MgVI4 (R-3m, #166), +1.2% axial strain in the [11-20] direction by HSE06+D3(BJ) => net magnetization 0.50 μB/atom
Ca2MnSeO6 (I4/m, #87) by HSE06 hybrid DFT (remark: not the ground state) => net magnetization 0.30 μB/atom
Gd2B (R-3m, #166) by HSE06 hybrid DFT => net magnetization 5.39 μB/atom
CoAl7 (Fm-3m, #225), with the lattice vectors of CoPd7 by LDA (VWN) => net magnetization 0.00 μB/atom
MnCu4In (F-43m, #216) by DFT-LDA => net magnetization 0.66 μB/atom
VAu3 (R-3m, #166) by HSE06 hybrid DFT => net magnetization 0.81 μB/atom
VAu5 (P2/m, #10) by optB88-vdW => net magnetization 0.00 μB/atom
K2MnCl5Br (I4mm, #107) by r2SCAN+rVV10 => net magnetization 0.33 μB/atom
Ag2ZnVTe4 (I-4, #82) by AM05 => net magnetization 0.12 μB/atom
Fe2Pt2Al (C2/m, #12) by DFT-LDA => net magnetization 1.04 μB/atom
L21 TaCo2Al, -0.75% isotropic strain within the (001) plane by HSE06 hybrid DFT => net magnetization 0.50 μB/atom; vs observed: unstrained TaCo2Al (L2_1, Fm-3m): saturation moment per atom = 0.375 μB
CeCuAl3 (Fmm2, #42) by GGA-PBEsol => net magnetization 0.12 μB/atom
Co2Si (Fm-3m), -1% biaxial strain in the (001) plane by HSE06 hybrid DFT => net magnetization 0.79 μB/atom
K2MnCl4Br2 (I4/mmm, #139), (001) biaxial strain, ε_∥ = +2.4%, ε_⊥ = 0 by GGA-PBEsol => net magnetization 0.33 μB/atom
Gd2ScInO (P4/mmm, #123) by r2SCAN meta-GGA (remark: not the ground state) => net magnetization 3.15 μB/atom
PbFe2I6 (C2/m, #12) by r2SCAN meta-GGA => net magnetization 0.89 μB/atom
TbRu2B2 (I4/mmm, #139), -1% axial strain in the [110] direction by PBEsol+SOC => net magnetization 1.21 μB/atom
Cd2MnI2Cl4 (C2/m, #12) by rVV10 => net magnetization 0.56 μB/atom
ScIrCo4 (F-43m) by HISS => net magnetization 1.20 μB/atom
Mg2Co3Ga (R-3m, #166), +1% isotropic strain within the (0001) plane by r2SCAN meta-GGA => net magnetization 0.70 μB/atom
BaIrPdO6 (P312, #149), -0.8% isotropic strain within the (0001) plane by MS1 => net magnetization 0.33 μB/atom
FeGa (Pm-3m) by r2SCAN meta-GGA => net magnetization 1.13 μB/atom
WFeIrRh (I-4m2) by DFT-LDA => net magnetization 0.58 μB/atom
FePdCu2 (P4mm), -2% uniaxial strain along [100] by WC => net magnetization 0.76 μB/atom
IrCoCuAl (F-43m, #216) by HSE06 hybrid DFT => net magnetization 0.40 μB/atom
Y2ScRh3Ni6 (C2/m, #12) by optB86b-vdW => net magnetization 0.19 μB/atom
CoNi3Mn2 (P2/m, #10) by GGA-PBEsol (remark: not the ground state) => net magnetization 1.31 μB/atom
TiCu3 (Pm-3m, #221) by TPSS => net magnetization 0.29 μB/atom
rhombohedral LaFeO3, -1% axial strain in the [0001] direction by HSE12 => net magnetization 1.00 μB/atom; vs observed: unstrained LaFeO3 (orthorhombic perovskite, Pnma): saturation moment per atom = 0.0088 μB (single crystal, in a saturating field, weak ferromagnetic moment of canted antiferromagnet, bulk)
CoCd2O3 (Cc, #9) by HSE06 hybrid DFT (remark: not the ground state) => net magnetization 0.50 μB/atom
Y2TiInN (P4/mmm, #123) by GGA-PBEsol => net magnetization 0.21 μB/atom
MnCu2Ga (P4/mmm, #123) by r2SCAN+rVV10 (remark: not the ground state) => net magnetization 0.90 μB/atom